r2SCAN+rVV10 predicts that the reaction Si-O + H2S → Si-SH + H-O of one molecule with one Si-O bond in organosilica glass (SiCOH) with Si:CH3 = 3:2 (model composition Si₂₇C₁₈O₄₅H₅₄) (attack on Si bonded to 4 O, cleaving one typical 1.62 Å bond to O that bridges 2 Si at 139°) (remark: not checked against measurements; the glass is a bond-switching model) has an energy of the unreacted molecule adjacent to the bond vs. the isolated molecule and guest-free glass of -0.37 eV.
rev-vdW-DF2 on r2SCAN+rVV10 geometries gives the reaction Si-C + HF → Si-F + H-C of one molecule with one Si-C bond in amorphous hydrogenated silicon carbonitride (a-SiCN:H) containing 39 at.% hydrogen (Si₃₆N₂₂C₂₈H₅₄ model) (for one representative 1.89 Å Si–C bond, attacked Si coordinated by 3 N and 1 C, leaving C by 2 H and 2 Si, at 107°, 110° and 115° to the breaking bond) (remark: not checked against measurements; the glass is a bond-switching model) an energy of the unreacted molecule adjacent to the bond vs. the isolated molecule and guest-free glass of -0.36 eV.